* Mg5ZnCdSe7 (Imm2), neutral magnesium monovacancy (site 3 of 5), 28-atom cell, from the pure elements: r²SCAN defect formation energy 4.67 eV
* K2PtCl6-type Rb2WCl6, neutral rubidium monovacancy, 36-atom cell, from the pure elements: SevenNet-0 (machine-learned potential) defect formation energy 2.97 eV